trigonal AuIn2NiPd (11-20) surface (No. 156), 8.8 Å film | HISS | calculated E_gap 0.0 eV
In4Sn4Bi3Sb (P-43m) | r2SCAN+D3(BJ) | calculated E_gap 0.0 eV
tetragonal Au2Pd2V (No. 139) | DFT-LDA | calculated E_gap 0.0 eV
GeScTb, (001)-oriented slab, about 8 Å thick, with Lu for the outermost Tb | HSE06 hybrid DFT | calculated E_gap 0.0 eV
triclinic F6GaV (No. 2) | GW (G0W0 from r2SCAN) | calculated E_gap 4.8 eV
tetragonal Pt8Zr (No. 139) | HSE06 hybrid DFT | calculated E_gap 0.0 eV
monoclinic Ba3Cd3Ga6LiZn2 (No. 5) | HSEsol | calculated E_gap 0.0 eV
wurtzite CdSe (P63mc) | r2SCAN0 | calculated E_gap 2.6 eV; vs expt.: band gap 1.8 eV (295 K)
ZrVTe4 (P2/m) | rVV10 | calculated E_gap 0.0 eV
hexagonal CuNbSe2 (11-20) surface (No. 186), 5.3 Å film | HSE06 hybrid DFT | calculated E_gap 0.0 eV
CsBaTeF (P4/nmm) | SCAN0 | calculated E_gap 2.7 eV
monoclinic Br2CsIn (No. 15) | optPBE-vdW | calculated E_gap 2.5 eV
tetragonal PdZn2Zr2 (No. 127) | HSE06 hybrid DFT | calculated E_gap 0.0 eV
Hf2PtNiSi2 (R3m), (11-20) surface, 10.4 Å film | HSE12s | calculated E_gap 0.2 eV
Mg4Rh2SnGe (P-6m2), (11-20) surface, 4.4 Å film | HSE06 hybrid DFT | calculated E_gap 0.0 eV
monoclinic Al4As3InP2 (010) surface (No. 8), 6.0 Å film | HISS | calculated E_gap 1.3 eV